First-principles data

compound	space group	system	functional	remark	result
hexagonal La2O3	P-3m1, #164	F_O-Al_La, charge +1, at a 6-fold site of O, Cs symmetry, local vibrational mode: the 3rd highest of 4, mostly of atoms other than the defect's Al and F	r2SCAN meta-GGA	its lab check passed, but had no case like this	harmonic wavenumber 657 cm-1; harmonic wavenumber (70-site cell, one k-point) 663 cm-1; harmonic wavenumber (¹⁸O in place of ¹⁶O at an O 1.81 Å from the defect's Al) 644 cm-1
amorphous In-Ga-Zn oxide (In:Ga:Zn = 3:2:1)	-	O atom (bonded to 2 Ga and 2 Zn at 1.83 to 2.14 Å), defect-free, quenched sample 8	LAK on r2SCAN geometries	such values missed their lab check; a learned potential made the glass	quadrupole coupling C_Q of ¹⁷O 3.47 MHz
InGaZnO4 with an amorphous structure	-	O atom (bonded to 2 Ga and 2 Zn; 3.35 Å from the defect) at an O vacancy with one H 2.7 Å away (charge -1; as H on metal; the missing O was bonded to 1 In and 3 Zn; the metals nearest to the vacant site are In at 1.4 Å, Zn at 2.2 Å, Zn at 2.4 Å, Zn at 3.0 Å and In at 3.2 Å)	r2SCAN meta-GGA	not checked against measurements; a learned potential made the glass; metals trap two of the electrons, and in HSE06 such forms are almost never as stable as charge +1; includes a lasting rearrangement of the glass; without the cell's charged background, about 0.2 eV higher per unit of positive charge; with the core hole its sign may differ	initial-state O 1s binding-energy shift (relative to its element's mean in the defect-free film) -0.13 eV; initial-state O 1s binding-energy shift (relative to the same atom without the defect) -0.20 eV
Al3Ni	Pnma	interstitial O next to a vacancy of Al, vacancy on the 4c Al site	LAK + defect scattering theory	not checked against measurements	residual resistivity in the dilute limit (averaged over directions) 48.2 μΩ cm per at.%
sodium and scandium co-doped zinc blende ZnO, 8.33 at.% Na and 8.33 at.% Sc on the cation sublattice	-	stress-free, one quasi-random Zn40Na4Sc4O48 cell	DFT (PBEsol)	not checked against measurements	energy relative to the wurtzite phase 14.0 meV per formula unit
anatase (TiO2)	-	N_O, net spin 0 μB at charge +5 and 1 μB at charge +4	HISS	it has rearranged away from the named sites; one charge is never the lowest (negative U); an unsure charge correction; such values missed their lab check	vertical emission energy if radiative (electron capture at charge +5) 0.09 eV; vertical photoionization energy (electron release from charge +4) 3.49 eV
Rh substituted for one Ta atom 3.3 Å beneath the N-terminated (10-11) surface of ε-TaN	-	-	BEEF-vdW on rescaled rev-vdW-DF2 geometries	the same calculation in rev-vdW-DF2 missed its lab check on pure metals	substitution energy (Rh taken from solid Rh, Ta returned to solid Ta) 3.00 eV
romarchite (SnO)	-	V_O, net spin 0 μB at charge +2 and 1 μB at charge +1	HSE06 hybrid DFT	one charge is never the lowest (negative U); the carrier changes its orbital on the way; from an extrapolated curve; such barriers missed their lab check, and real ones can be far lower	classical capture barrier from the configuration-coordinate curves (electron capture at charge +2) 0.05 eV; Marcus capture barrier (electron capture at charge +2) 0.04 eV; Marcus capture barrier (hole capture at charge +1) 0.03 eV
Al2O3 on (110)-oriented In0.5Ga0.5As	-	Ga atom (bonded to 3 As at 2.40 to 2.42 Å; 2.6 Å from the defect's centre; 1.4 Å into the In0.5Ga0.5As from the interface) at an As dangling bond (backed by two Ga and one In) with added F (charge 0; 0.9 Å into the In0.5Ga0.5As from the interface) in a stack	r2SCAN ΔSCF on HSE06 geometries	atoms' shifts narrowly missed their lab check; one small model of the interface; the alloy is an ordered stand-in	core-level Ga 2p binding-energy shift (relative to the mean line inside the In0.5Ga0.5As without the defect) 0.53 eV
reaction Si3H8* → SiH3SiHSiH3* + H* on Si-terminated PtSi(011) (axes b < a < c) precovered with 5.1 F per nm²	-	1.58 nm² cell	r2SCAN+rVV10//rev-vdW-DF2	not checked against measurements; it may split as it lands	reaction energy (each species adsorbed separately) -0.05 eV
Gd-substituted polar orthorhombic HfO2 with Gd on 12.5% of cation sites and 3.12% of the O sites vacant to compensate it	-	clamped to the polar phase's (001) plane at 0% biaxial strain, in its own lowest orientation, one quasi-random Hf28Gd4O62 cell	DFT (PBEsol)	not checked against measurements	shortest edge of the pseudocubic cell 5.063 Å; middle edge of the pseudocubic cell 5.115 Å; longest edge of the pseudocubic cell 5.250 Å
near-interface Au_Si centre in HfO2/SiO2/Si0.75Ge0.25(001) with Si0.75Ge0.25 strained to Si	-	3.0 Å into the Si0.75Ge0.25 from interface 1, the upper (001) face of Si0.75Ge0.25 against SiO2	HISS	one site in one model; shallow levels aren't counted	stable charge with the Fermi level at the VBM of Si0.75Ge0.25 0.00 e; stable charge with the Fermi level at the CBM of Si0.75Ge0.25 -1 e
Zr–O bond cleavage in Zr(OH)3-OZr(OH)3 (a cluster model of ZrO2) by F⁻ in aqueous solution	-	6 further explicit waters, etchant at 1 mol/L, a path on which the metal first binds the new group	PBE0-D3(BJ)/SMD//B3LYP-D4	this method missed its lab check; the change with temperature is unreliable; the metal has fewer neighbors than in many solids, so may react far more easily than its film; the metal may hold too few waters; ωB97M-V's barriers on metals are below measured ones; forms with a further bridge, which can be much lower, were left out	log10 of the Eyring rate per bond in s⁻¹ (80 °C, 1 mol/L of etchant) 5.8
4H-SiC	-	O_i-S_C, 4H polytype, charge +1, spin 1/2, on the quasi-cubic site of C, about C1 symmetry, nucleus: C with 4 Si at 1.86 to 1.90 Å, 2.73 Å from the atom with the most spin	HSE06 hybrid DFT	this charge is never the stable one	isotropic ¹³C hyperfine coupling a 31.2 MHz; axial ¹³C hyperfine coupling b (A∥ = a + 2b) 5.69 MHz; net spin on the atom (in its Voronoi cell) 0.054 electrons; net s spin on the atom (in its PAW sphere) 0.005 electrons; net p spin on the atom (in its PAW sphere) 0.029 electrons
Si(100)-(2×1), with one F on each dimer atom	-	F atom (in CF2; bonded to C; one of 2 alike) of reacted CF2 (inserted into a surface Si-Si bond), coverage 0.85 per nm²	r2SCAN ΔSCF on r2SCAN+rVV10 geometries	not checked against measurements; other products may be lower	core-level F 1s binding-energy shift (relative to F bonded to C in gaseous CF2) -3.37 eV; initial-state part of the F 1s shift (relative to F bonded to C in gaseous CF2) -0.61 eV; final-state (screening) part of the F 1s shift (relative to F bonded to C in gaseous CF2) -2.76 eV
Al–O bond cleavage in AlCl2(H2O)-OAl(OH)2(H2O) (a cluster model of Al2O3) by HF2⁻ in aqueous solution	-	3 further explicit waters, etchant at 1 mol/L, a path on which the metal first binds the new group	ωB97M-V/C-PCM//B3LYP-D4	this method missed its lab check; the metal has fewer neighbors than in many solids, so may react far more easily than its film; the metal may hold too few waters; ωB97M-V's barriers on metals are below measured ones; forms with a further bridge, which can be much lower, were left out	Gibbs energy barrier at 25 °C (largest rise from the reactants or any minimum reached first) 42.9 kJ/mol; log10 of the Eyring rate per bond in s⁻¹ (25 °C, 1 mol/L of etchant) 5.3
Sc-O bond-breaking reaction in aqueous etching of Sc silicate by the F⁻ ion (cluster model Sc(OH)2(H2O)-OSi(OH)3)	-	3 further explicit waters, etchant at 1 mol/L, an alternative to the lowest path found, a path on which the metal first binds the new group	ωB97M-V/SMD//B3LYP-D4	this method missed its lab check; the metal has fewer neighbors than in many solids, so may react far more easily than its film; the metal may hold too few waters; ωB97M-V's barriers on metals are below measured ones; forms with a further bridge, which can be much lower, were left out	Gibbs energy barrier at 25 °C (largest rise from the reactants or any minimum reached first) 54.0 kJ/mol
Er-substituted polar orthorhombic HfO2 with Er on 6.25% of cation sites and 1.56% of the O sites vacant to compensate it	-	clamped to the polar phase's (001) plane at 0% biaxial strain, in its own lowest orientation, one quasi-random Hf30Er2O63 cell	HSE06 on r2SCAN+rVV10 geometries	not checked against measurements; 4f levels left out	highest filled level relative to the polar Pca21 film's (aligned at the anions) 0.00 eV; lowest empty level relative to the polar Pca21 film's (aligned at the anions) 0.00 eV
cristobalite-like GeSe2	I-42d, #122	Pt_i	r2SCAN+rVV10 with HSE06 band edges	a lower state may be missing; such peaks were too low in GaN	emission peak if radiative (hole capture at charge -2) 1.22 eV
Ta2O5 etching by aqueous HF2⁻ plus NH4⁺ (cluster TaO(OH)2-OTaO(OH)2, Ta-O bond broken)	-	3 further explicit waters, etchant at 1 mol/L, its parts already together, a path on which the metal first binds the new group	PBE0-D3(BJ)/SMD//B3LYP-D4	this method missed its lab check; in ωB97M-V/SMD it lies below a neighboring minimum, so is no barrier from that side; includes the metal's uptake of water; the metal may hold too few waters; forms with a further bridge, which can be much lower, were left out	Gibbs energy of the first transition state relative to the separated reactants (Ta-F forms and H transfer, 25 °C) -52.7 kJ/mol
Ge–Si bond oxidation in GeHF2-SiH3 (SiGe model cluster) by aqueous HO2⁻	-	3 further explicit waters, etchant at 1 mol/L, multistep oxidation	r2SCAN-D4/SMD//B3LYP-D4	this method missed its lab check; the change with temperature is unreliable; counts from a minimum that may not be reached; ωB97M-V's barriers for Ge and SiGe are far above those from measured etch rates	log10 of the Eyring rate per bond in s⁻¹ (80 °C, 1 mol/L of etchant) 4.2
Si2N2O	Cmc21	C on N's site next to C on N's site, charge -1, spin 1/2, about C1 symmetry, nucleus: Si with 1 O at 1.63 Å, 2 N at 1.73 to 1.74 Å and 1 C at 1.78 Å, 1.78 Å from the atom with the most spin	r2SCAN on HSE06 geometries	-	net spin on the atom (in its Voronoi cell) 0.016 electrons
wurtzite AlN	P63mc	Zn on Al's site next to interstitial H, net spin 1 μB at charge -1 and 0 μB at charge -2	DD-r2SCAN	one charge is never the lowest (negative U); the pair isn't bound at some charges; such values missed their lab check	emission width at 0 K (electron capture at charge -1) 0.84 eV; emission width at 0 K (hole capture at charge -2) 0.66 eV
interstitial H in amorphous In-Ga-Zn oxide (In:Ga:Zn = 2:1:3)	-	162-atom sample no. 7	HISS + transition-state theory with r2SCAN prefactors	a learned potential made the glass; the activation energy is too high, to judge by measurements	log10 of the defect's diffusivity in cm²/s (at 100 °C, Fermi level at the conduction band minimum, with trapping at charge -1) -19.9; log10 of the defect's diffusivity in cm²/s (at 200 °C, Fermi level at the conduction band minimum, with trapping at charge -1) -16.0; log10 of the defect's diffusivity in cm²/s (at 300 °C, Fermi level at the conduction band minimum, with trapping at charge -1) -13.4; log10 of the defect's diffusivity in cm²/s (at 400 °C, Fermi level at the conduction band minimum, with trapping at charge -1) -11.6